First-principles data

r²SCAN run on Pb2ZrTiO6 in R3m (remark: doubtful: it includes the strain energy of another functional's geometry) finished: total-energy difference E − E_Amm2 = -5.15 meV/atom
PET-OMat-S (machine-learned potential) run on Si7Ge3Sn4 in Imm2 finished: Debye temperature from elastic constants = 333.2 K